Calculated properties

[r²SCAN] rock-salt ZrC, shear strain of +2.25% between the [110] and [001] directions: DOS within ~0.2 eV of E_F = 0.133 states/eV per atom, direction-averaged Drude plasma frequency = 3.278 eV, direction-averaged ρλ = 31.56 10⁻¹⁶ Ω m², E(ε) − E(0) = 3.413 meV per atom, tangential stress = 3.720 GPa
[r2SCAN+SOC] HfWRuC (P-6m2): DOS within ~0.2 eV of E_F = 0.444 states/eV per atom
[PBEsol] ordered AlP₀.₂₅Sb₀.₇₅ (R3m, #160), using the Al₄PAs₃ cell parameters: DOS within ~0.2 eV of E_F = 0.055 states/eV per atom
[PBEsol] D022 Al₃Nb: DOS within ~0.2 eV of E_F = 0.133 states/eV per atom, G_H = 110.8 GPa, E_Hill = 260.4 GPa, elastic tensor component C11 = 258.4 GPa, elastic tensor component C12 = 101.2 GPa, elastic tensor component C13 = 50.41 GPa
[PBEsol] NbZr₃N₄ (Cmmm, #65): DOS within ~0.2 eV of E_F = 0.378 states/eV per atom
[PBEsol] B2 TiRu (Pm-3m): DOS within ~0.2 eV of E_F = 0.253 states/eV per atom, average v_F = 7.357 10⁵ m/s, direction-averaged Drude plasma frequency = 4.968 eV, direction-averaged ρλ = 14.53 10⁻¹⁶ Ω m²
[r²SCAN] WZrC (P3m1, #156): DOS within ~0.2 eV of E_F = 0.326 states/eV per atom, average v_F = 2.204 10⁵ m/s, G_H = 105.6 GPa, E_Hill = 275.0 GPa, elastic tensor component C11 = 399.7 GPa, elastic tensor component C12 = 153.5 GPa
[r²SCAN] Ni₂SrGe₂ (I4/mmm, #139): DOS within ~0.2 eV of E_F = 0.580 states/eV per atom